| crystal | symmetry | system | method | remark | magnetic moment [Bohr magnetons per atom] |
|---|---|---|---|---|---|
| FrCrTe2 | R-3m, #166 | constrained to the FrCrSe2 lattice | r²SCAN | - | 0.8 |
| MnIr3Ga4 | Im-3m, #229 | - | LDA | not the ground state | 0.1 |
| CrZn3Se4 | P-43m, #215 | alternating spin-up and spin-down (111) planes | GGA-PBEsol | - | 0.0 |
| Mn2FeAl5 | Amm2 | - | GGA-PBEsol | - | 0.7 |